- alpha-quartz silica in P3$_2$21, Mg$_\text{Si}$, charge -1, spin 1/2, about C1 symmetry, nucleus: Si with 4 O at 1.60 to 1.65 Å, 1.65 Å from the atom with the most spin: DD-PBE0 on HSE06 geometries (remark: HSE06, which gave the structure, may spread the hole too far; the isotropic part lacks core polarization) isotropic part of the ²⁹Si hyperfine tensor 40.1 MHz, ²⁹Si dipolar hyperfine coupling T (A∥ = a$_{iso}$ + 2T) -1.01 MHz
- diamond cubic Si in Fd-3m, interstitial vanadium (V, which isn't a vacancy), charge +2, spin 3/2, about Td symmetry, nucleus: Si with 4 Si at 2.35 to 2.36 Å, 5.96 Å from the atom with the most spin, mean of 12 alike: r²SCAN on HSE06 geometries (remark: the isotropic part lacks core polarization) isotropic part of the ²⁹Si hyperfine tensor -1.34 MHz, ²⁹Si dipolar hyperfine coupling T (A∥ = a$_{iso}$ + 2T) -0.20 MHz